First-principles data

Within DFT-HSE06, CaYIr2Ga [Imm2] (remark: doubtful: it includes the strain energy of another functional's geometry) is found to have a formation energy of -0.79 eV/atom.

Sr2Ca4La [P3m1] was studied in WC (remark: doubtful: it includes the strain energy of another functional's geometry), where its formation energy equals 0.08 eV/atom.

Within DFT-PBEsol, Y6In2N(111) surface [Fm-3m] (film thickness 16.6 Å) is found to have a surface formation energy of 1.13 J/m2.

Within r2SCAN+D4, InGaAl3O8 [Cm] (remark: doubtful: it includes the strain energy of another functional's geometry) is found to have a formation energy of -2.61 eV/atom.